Calculated properties

Ca4MgAg (No. 216) / r2SCAN / electric field gradient Vzz at Mg -0.35 ×10²¹ V/m² / asymmetry parameter of the electric field gradient at Mg 0.00 / Mg quadrupolar coupling magnitude 1.68 MHz / highest Mg NQR frequency 0.504 MHz / electric field gradient Vzz at Ag 6.04 ×10²¹ V/m² / asymmetry parameter of the electric field gradient at Ag 0.00